{"compound": "wurtzite-structure GaN containing 4.17 at.% magnesium and 4.17 at.% hafnium relative to total cations", "system": "σ = 0, monodomain, single SQS configuration, Ga₄₄Mg₂Hf₂N₄₈", "method": "r2SCAN+rVV10", "piezoelectric tensor component e33 at fixed internal coordinates [C/m²]": -0.86, "internal-strain term of e33 [C/m²]": 1.80, "C33 (clamped-ion) [GPa]": 444}
{"compound": "polar Pca2₁ ZrO₂ containing La on 6.25% of cation sites together with compensating O-site vacancies on 1.56% of O sites", "system": "(111) thin film under 0% epitaxial strain, equal biaxial, one Zr₃₀La₂O₆₃ SQS supercell, single-domain, Cartesian 1 along the longest lattice vector of the polar cell, 3 along +P with fluorite as the zero of polarization", "method": "r2SCAN+rVV10", "piezoelectric tensor component e33 at fixed internal coordinates [C/m²]": 0.61, "internal-strain term of e33 [C/m²]": -2.24, "C33 (clamped-ion) [GPa]": 408}
{"compound": "polar orthorhombic (Pca21) HfO2 with Al on 12.5% of the cation sites and compensating vacancies on 3.12% of the O sites", "system": "(001) film at -2% biaxial strain, one quasi-random Hf28Al4O62 cell, single domain, axis 1 the long one and 3 along the polarization as counted from fluorite", "method": "r2SCAN+rVV10", "remark": "a more distorted form of the stress-free polar phase is lower", "piezoelectric tensor component e33 at fixed internal coordinates [C/m²]": 0.55, "internal-strain term of e33 [C/m²]": -2.25, "C33 (clamped-ion) [GPa]": 475}
{"compound": "wurtzite-structure GaN containing 25 at.% magnesium and 25 at.% silicon relative to total cations", "system": "σ = 0, monodomain, single SQS configuration, Ga₂₄Mg₁₂Si₁₂N₄₈", "method": "r2SCAN+rVV10", "piezoelectric tensor component e33 at fixed internal coordinates [C/m²]": -0.64, "internal-strain term of e33 [C/m²]": 1.73, "C33 (clamped-ion) [GPa]": 458}
{"compound": "wurtzite-structure AlN containing 12.5 at.% zinc and 12.5 at.% hafnium relative to total cations", "system": "σ = 0, monodomain, single SQS configuration, Al₃₆Zn₆Hf₆N₄₈", "method": "r2SCAN+rVV10", "piezoelectric tensor component e33 at fixed internal coordinates [C/m²]": -0.53, "internal-strain term of e33 [C/m²]": 2.73, "C33 (clamped-ion) [GPa]": 426}
{"compound": "polar orthorhombic (Pca21) Hf0.5Zr0.5O2 with Ga on 6.25% of the cation sites and F on 3.12% of the anion sites", "system": "stress-free, one quasi-random Hf15Zr15Ga2O62F2 cell, single domain, axis 1 the long one and 3 along the polarization as counted from fluorite", "method": "r2SCAN+rVV10", "piezoelectric tensor component e33 at fixed internal coordinates [C/m²]": 0.59, "internal-strain term of e33 [C/m²]": -2.17, "C33 (clamped-ion) [GPa]": 441}
{"compound": "Al,Ga-codoped polar orthorhombic (Pca2_1) ZrO₂ with Al on 6.25% and Ga on 6.25% of the cation sites and compensating vacancies on 3.12% of the O sites", "system": "stress-free, one Zr₂₈Al₂Ga₂O₆₂ SQS, monodomain, 1 = long axis, 3 = polarization direction with fluorite as the nonpolar reference", "method": "r2SCAN+rVV10", "remark": "the polar phase is strongly distorted", "piezoelectric tensor component e33 at fixed internal coordinates [C/m²]": 0.41, "internal-strain term of e33 [C/m²]": -1.64, "C33 (clamped-ion) [GPa]": 430}
{"compound": "polar Pca2₁ HfO₂ containing Y on 6.25% of cation sites together with compensating O-site vacancies on 1.56% of O sites", "system": "(001) thin film under +3% epitaxial strain, equal biaxial, one Hf₃₀Y₂O₆₃ SQS supercell, single-domain, Cartesian 1 along the longest lattice vector of the polar cell, 3 along +P with fluorite as the zero of polarization", "method": "r2SCAN+rVV10", "piezoelectric tensor component e33 at fixed internal coordinates [C/m²]": 0.50, "internal-strain term of e33 [C/m²]": -3.05, "C33 (clamped-ion) [GPa]": 412}
{"compound": "wurtzite Al0.75Sc0.25N with Y on 8.33% of the cation sites", "system": "(0001) film at -2% biaxial strain, one quasi-random Al32Sc12Y4N48 cell, single domain", "method": "r2SCAN+rVV10", "piezoelectric tensor component e33 at fixed internal coordinates [C/m²]": -0.63, "internal-strain term of e33 [C/m²]": 2.49, "C33 (clamped-ion) [GPa]": 391}
{"compound": "wz-AlN with a cation-site In concentration of 41.7%", "system": "σ = 0, monodomain, single SQS configuration, Al₂₈In₂₀N₄₈", "method": "r2SCAN+rVV10", "piezoelectric tensor component e33 at fixed internal coordinates [C/m²]": -0.63, "internal-strain term of e33 [C/m²]": 1.92, "C33 (clamped-ion) [GPa]": 408}
{"compound": "wurtzite GaN with Sr on 25% of the cation sites and Ge on 25% of the cation sites", "system": "stress-free, one quasi-random Ga24Sr12Ge12N48 cell, single domain", "method": "r2SCAN+rVV10", "remark": "the gap is narrow, which makes responses unsure", "piezoelectric tensor component e33 at fixed internal coordinates [C/m²]": -0.71, "internal-strain term of e33 [C/m²]": 1.57, "C33 (clamped-ion) [GPa]": 336}
{"compound": "polar orthorhombic (Pca21) HfO2 with Y on 12.5% of the cation sites and compensating vacancies on 3.12% of the O sites, with the dopants filling adjacent cation planes in turn, normal to the polar phase's a axis", "system": "stress-free, Hf28Y4O62 cell, single domain, axis 1 the long one and 3 along the polarization as counted from fluorite", "method": "r2SCAN+rVV10", "piezoelectric tensor component e33 at fixed internal coordinates [C/m²]": 0.50, "internal-strain term of e33 [C/m²]": -1.70, "C33 (clamped-ion) [GPa]": 436}
{"compound": "polar Pca2₁ HfO₂ containing Mg on 9.38% of cation sites together with compensating O-site vacancies on 4.69% of O sites", "system": "stress-free, one Hf₂₉Mg₃O₆₁ SQS, monodomain, 1 = long axis, 3 = polarization direction with fluorite as the nonpolar reference", "method": "r2SCAN+rVV10", "remark": "functionals disagree widely", "piezoelectric tensor component e33 at fixed internal coordinates [C/m²]": 0.49, "internal-strain term of e33 [C/m²]": -1.40}
{"compound": "wurtzite ZnO with Mg on 16.7% of the cation sites", "system": "(0001) film at -2% biaxial strain, one quasi-random Zn40Mg8O48 cell, single domain", "method": "r2SCAN+rVV10", "piezoelectric tensor component e33 at fixed internal coordinates [C/m²]": -0.64, "internal-strain term of e33 [C/m²]": 1.75, "C33 (clamped-ion) [GPa]": 338}
{"compound": "polar Pca2₁ ZrO₂ containing Mg on 3.12% of cation sites together with compensating O-site vacancies on 1.56% of O sites", "system": "(111) thin film under -1% epitaxial strain, equal biaxial, one Zr₃₁MgO₆₃ SQS supercell, single-domain, Cartesian 1 along the longest lattice vector of the polar cell, 3 along +P with fluorite as the zero of polarization", "method": "r2SCAN+rVV10", "piezoelectric tensor component e33 at fixed internal coordinates [C/m²]": 0.62, "internal-strain term of e33 [C/m²]": -2.33, "C33 (clamped-ion) [GPa]": 426}
{"compound": "Ge-doped polar orthorhombic Hf₀.₅Zr₀.₅O₂ (Pca2₁) with Ge on 6.25% of cation sites", "system": "(111) thin film under -2% epitaxial strain, equal biaxial, one Hf₁₅Zr₁₅Ge₂O₆₄ SQS supercell, single-domain, Cartesian 1 along the longest lattice vector of the polar cell, 3 along +P with fluorite as the zero of polarization", "method": "r2SCAN+rVV10", "piezoelectric tensor component e33 at fixed internal coordinates [C/m²]": 0.60, "internal-strain term of e33 [C/m²]": -3.07, "C33 (clamped-ion) [GPa]": 471}
{"compound": "wz-Al₀.₆₇Sc₀.₃₃N with a cation-site Ga concentration of 16.7%", "system": "(0001) film, +2% biaxial strain, one Al₂₄Sc₁₆Ga₈N₄₈ SQS, single-domain", "method": "r2SCAN+rVV10", "piezoelectric tensor component e33 at fixed internal coordinates [C/m²]": -0.46, "internal-strain term of e33 [C/m²]": 3.52, "C33 (clamped-ion) [GPa]": 340}
{"compound": "O-deficient orthorhombic Pca2_1 ZrO₂ with uncompensated vacancies on 1.56% of the O sites", "system": "Zr₃₂O₆₃ cell, single-domain (001) film at +2% equibiaxial strain, index 1 for the long axis and 3 for the direction of polarization with respect to fluorite", "method": "r2SCAN+rVV10", "piezoelectric tensor component e33 at fixed internal coordinates [C/m²]": 0.62, "internal-strain term of e33 [C/m²]": -3.08, "C33 (clamped-ion) [GPa]": 397}
{"compound": "polar orthorhombic (space group No. 29) ZrO₂ with Ge on 6.25% of cation sites and uncompensated V_O on 1.56% of the O sublattice", "system": "stress-free, one Zr₃₀Ge₂O₆₃ SQS, monodomain, 1 = long axis, 3 = polarization direction with fluorite as the nonpolar reference", "method": "r2SCAN+rVV10", "piezoelectric tensor component e33 at fixed internal coordinates [C/m²]": 0.63, "internal-strain term of e33 [C/m²]": -2.44, "C33 (clamped-ion) [GPa]": 418}
{"compound": "wz-Al₀.₇₅Sc₀.₂₅N with a cation-site La concentration of 16.7%", "system": "(0001) film, -3% biaxial strain, one Al₂₈Sc₁₂La₈N₄₈ SQS, single-domain", "method": "r2SCAN+rVV10", "piezoelectric tensor component e33 at fixed internal coordinates [C/m²]": -0.79, "internal-strain term of e33 [C/m²]": 1.95, "C33 (clamped-ion) [GPa]": 365}
{"compound": "wurtzite AlN doped with Sc (25% of all cation sites), with the dopants filling adjacent c-planes in sequence", "system": "σ = 0, Al₃₆Sc₁₂N₄₈ supercell, monodomain", "method": "r2SCAN+rVV10", "piezoelectric tensor component e33 at fixed internal coordinates [C/m²]": -0.55, "internal-strain term of e33 [C/m²]": 1.95, "C33 (clamped-ion) [GPa]": 398}
{"compound": "polar orthorhombic (Pca21) ZrO2 with Y on 6.25% of the cation sites and Ta on 6.25% of the cation sites", "system": "(001) film at +2% biaxial strain, one quasi-random Zr28Y2Ta2O64 cell, single domain, axis 1 the long one and 3 along the polarization as counted from fluorite", "method": "r2SCAN+rVV10", "piezoelectric tensor component e33 at fixed internal coordinates [C/m²]": 0.61, "internal-strain term of e33 [C/m²]": -3.01, "C33 (clamped-ion) [GPa]": 407}
{"compound": "wurtzite Al₀.₆₇Sc₀.₃₃N with 2.08% Mg on the cation sublattice and 2.08% O on the anion sublattice", "system": "σ = 0, monodomain, single SQS configuration, Al₃₁Sc₁₆MgN₄₇O", "method": "r2SCAN+rVV10", "piezoelectric tensor component e33 at fixed internal coordinates [C/m²]": -0.49, "internal-strain term of e33 [C/m²]": 3.14, "C33 (clamped-ion) [GPa]": 358}
{"compound": "polar Pca2₁ HfO₂ containing Co on 9.38% of cation sites together with compensating O-site vacancies on 4.69% of O sites", "system": "stress-free, one Hf₂₉Co₃O₆₁ SQS, monodomain, 1 = long axis, 3 = polarization direction with fluorite as the nonpolar reference", "method": "r2SCAN+rVV10", "piezoelectric tensor component e33 at fixed internal coordinates [C/m²]": 0.52, "internal-strain term of e33 [C/m²]": -1.50, "C33 (clamped-ion) [GPa]": 439}